DFT results

At the DFT (r2SCAN) level, Co [P6/mmm] shows a mean Bader charge (Co) of 0.00 e.

According to DFT (r2SCAN), S2SeSnY4 [P2/m] has a mean Bader charge (Y) of 1.72 e, a mean Bader charge (Sn) of -1.94 e, a mean Bader charge (Se) of -1.57 e and a mean Bader charge (S) of -1.69 e.

According to DFT (r2SCAN), Ca6Mg2P [Fm-3m] has a mean Bader charge (Ca) of 1.19 e, a mean Bader charge (Mg) of -2.00 e and a mean Bader charge (P) of -2.25 e.

At the r²SCAN+rVV10 level, HK2NaTe [P4/mmm] shows a mean Bader charge (K) of 0.75 e, a mean Bader charge (Na) of 0.84 e, a mean Bader charge (H) of -0.78 e and a mean Bader charge (Te) of -1.56 e.

According to DFT (r2SCAN), IrRuScTa [F-43m] has a mean Bader charge (Sc) of 1.58 e, a mean Bader charge (Ta) of 1.31 e, a mean Bader charge (Ru) of -1.06 e and a mean Bader charge (Ir) of -1.83 e.

According to DFT (r2SCAN), MnRhTa2 [P4/mmm] has a mean Bader charge (Ta) of 0.65 e, a mean Bader charge (Mn) of -0.17 e and a mean Bader charge (Rh) of -1.12 e.

According to DFT (r2SCAN), S5SrU2 [P21/c] has a mean Bader charge (Sr) of 1.55 e, a mean Bader charge (U) of 2.13 e and a mean Bader charge (S) of -1.16 e.

At the r²SCAN+rVV10 level, Ag2Rb2Se4U [C2/m] shows a mean Bader charge (Rb) of 0.80 e, a mean Bader charge (Ag) of 0.21 e, a mean Bader charge (U) of 1.96 e and a mean Bader charge (Se) of -1.00 e.

At the r²SCAN+rVV10 level, C10H20CdN10O10 [P-1] shows a mean Bader charge (Cd) of 1.45 e, a mean Bader charge (C) of 1.04 e, a mean Bader charge (O) of -1.26 e, a mean Bader charge (N) of -0.85 e and a mean Bader charge (H) of 0.46 e.

According to DFT (r2SCAN), Mn5P3U [Pnma] has a mean Bader charge (U) of 1.46 e, a mean Bader charge (Mn) of 0.54 e and a mean Bader charge (P) of -1.38 e.

At the DFT (r2SCAN) level, Mo2Ti3Zr [P4/mmm] shows a mean Bader charge (Zr) of 0.18 e, a mean Bader charge (Ti) of 0.86 e and a mean Bader charge (Mo) of -1.39 e.

At the DFT (r2SCAN) level, Al2Sr2Zn [C2/m] shows a mean Bader charge (Sr) of 1.27 e, a mean Bader charge (Zn) of -0.98 e and a mean Bader charge (Al) of -0.78 e.

According to DFT (r2SCAN), MgPd3Pt2 [P21/m] has a mean Bader charge (Mg) of 1.62 e, a mean Bader charge (Pd) of -0.20 e and a mean Bader charge (Pt) of -0.51 e.

According to DFT (r2SCAN), Ag10Mg6Zn [P-31m] has a mean Bader charge (Mg) of 1.55 e, a mean Bader charge (Ag) of -0.88 e and a mean Bader charge (Zn) of -0.52 e.

According to DFT (r2SCAN), FeNi [I41/amd] has a mean Bader charge (Fe) of 0.32 e and a mean Bader charge (Ni) of -0.32 e.

According to DFT (r2SCAN), AsLa3O7 [C2/m] has a mean Bader charge (La) of 2.17 e, a mean Bader charge (As) of 2.79 e and a mean Bader charge (O) of -1.33 e.

According to r²SCAN+U, CaMn4O8 [P-1] has a mean Bader charge (Ca) of 1.66 e, a mean Bader charge (Mn) of 1.89 e and a mean Bader charge (O) of -1.15 e.

At the DFT (r2SCAN) level, cubic yttrium oxide [Ia-3] shows a mean Bader charge (Y) of 2.21 e and a mean Bader charge (O) of -1.47 e.

At the DFT (r2SCAN) level, Hf2Pd5Pt5 [C2/m] shows a mean Bader charge (Hf) of 1.96 e, a mean Bader charge (Pd) of -0.18 e and a mean Bader charge (Pt) of -0.60 e.

According to DFT (r2SCAN), Ag3SbI2F6 [C2/m] has a mean Bader charge (Ag) of 0.50 e, a mean Bader charge (Sb) of 3.38 e, a mean Bader charge (I) of -0.24 e and a mean Bader charge (F) of -0.73 e.

At the DFT (r2SCAN) level, GaNaO6Pb2 [R3] shows a mean Bader charge (Na) of 0.87 e, a mean Bader charge (Pb) of 2.11 e, a mean Bader charge (Ga) of 1.99 e and a mean Bader charge (O) of -1.18 e.

According to r²SCAN+rVV10, Rb2ScPaSe4 [P2/m] has a mean Bader charge (Rb) of 0.77 e, a mean Bader charge (Sc) of 1.75 e, a mean Bader charge (Pa) of 1.95 e and a mean Bader charge (Se) of -1.31 e.

According to DFT (r2SCAN), Au3GaSr [P63/mmc] has a mean Bader charge (Sr) of 1.48 e, a mean Bader charge (Au) of -0.71 e and a mean Bader charge (Ga) of 0.65 e.

At the r²SCAN+rVV10 level, C20H22B2N2O14 [P-1] shows a mean Bader charge (C) of 0.38 e, a mean Bader charge (H) of 0.41 e, a mean Bader charge (B) of 2.32 e, a mean Bader charge (O) of -1.31 e and a mean Bader charge (N) of -1.38 e.